Within r2SCAN+SOC, p-type conduction in natroxalate (Na2C2O4) (remark: The holes are so heavy that they may hop rather than move in bands, which the calculation assumes) is found to have a Seebeck coefficient S at T = 300 K and doping concentration 1e+18 cm⁻³ of 834 uV/K, a Seebeck coefficient S at T = 300 K and doping concentration 1e+19 cm⁻³ of 635 uV/K, a Seebeck coefficient S at T = 300 K and doping concentration 1e+20 cm⁻³ of 437 uV/K and a Seebeck coefficient S at T = 300 K and doping concentration 1e+21 cm⁻³ of 237 uV/K.
Holes in AgCuIn2Te4 (I-4) was studied in HSE06+SOC, where its Seebeck coefficient S at T = 300 K and doping concentration 1e+18 cm⁻³ equals 440 uV/K, its Seebeck coefficient S at T = 300 K and doping concentration 1e+19 cm⁻³ equals 248 uV/K, its Seebeck coefficient S at T = 300 K and doping concentration 1e+20 cm⁻³ equals 92 uV/K and its Seebeck coefficient S at T = 300 K and doping concentration 1e+21 cm⁻³ equals 30 uV/K.
P-type conduction in ordered MoSe1.5S0.5 (P3m1) was studied in r2SCAN+SOC (remark: The undoped crystal's own electrons and holes change the coefficient by 10 μV/K or more up to 10¹⁹ per cm³ at 900 K, and the second set's often at heavier doping and lower temperature too. Those values hang on the gap, and on giving electrons and holes the same relaxation time. r2SCAN usually makes a gap too narrow. HSE06 gives these bands a gap of 1.19 eV), where its Seebeck coefficient S at T = 300 K and doping concentration 1e+18 cm⁻³ equals 485 uV/K, its Seebeck coefficient S at T = 300 K and doping concentration 1e+19 cm⁻³ equals 289 uV/K, its Seebeck coefficient S at T = 300 K and doping concentration 1e+20 cm⁻³ equals 115 uV/K and its Seebeck coefficient S at T = 300 K and doping concentration 1e+21 cm⁻³ equals 37 uV/K.
Holes in WO3 (P63/mcm) was studied in HSE06+SOC, where its Seebeck coefficient S at T = 300 K and doping concentration 1e+18 cm⁻³ equals 717 uV/K, its Seebeck coefficient S at T = 300 K and doping concentration 1e+19 cm⁻³ equals 519 uV/K, its Seebeck coefficient S at T = 300 K and doping concentration 1e+20 cm⁻³ equals 321 uV/K and its Seebeck coefficient S at T = 300 K and doping concentration 1e+21 cm⁻³ equals 129 uV/K.